crystal & symmetry & system & theory & volume per atom [A^3/atom] \\
\hline
Al₃B₂P₄Sb & R3m & - & MACE-MPA-0 (machine-learned potential) & 18.1 \\
Ca₂HfNbN₄ & P2/m & - & BEEF-vdW & 12.7 \\
Na₃H₂F & Immm & at a pressure of 1.5 GPa & HSE06 & 12.7 \\
La3H2FCl6 & Cm & - & r2SCAN+rVV10 & 23.1 \\
Zr₂Pt₂GeSn & R3m & - & r2SCAN & 20.6 \\
Lu₁₀CuAu & I4/mmm & +2.4% [001] uniaxial strain & HSE06 & 28.1 \\
Ba₄SbICl₄ & Cm & +1% [010] uniaxial strain & r2SCAN & 39.1 \\
KSe & P63/mmc & - & HSE06 & 34.9 \\
Fe₃Ni₅ & P2/m & - & r2SCAN & 11.0 \\
Sn₃SSe₅ & R3 & - & r2SCAN+rVV10 & 25.8 \\
In₃Al₂Bi₂ & C2/m & - & LDA & 25.1 \\
LaPt₂Au & C2/m & - & HSE06 & 19.4 \\
Hf₂TaNb₃N₆ & R32 & - & r2SCAN & 10.9 \\
MgCdZn2S4 & P-42m & +2% biaxial strain in the (001) plane & r2SCAN & 22.0 \\
BaZrAs₂O₈ & P3̄ & - & HSE06 & 16.2 \\
SrZn₂Cl₂F₄ & Cm & - & SevenNet-0+D3(BJ) (machine-learned potential) & 17.2 \\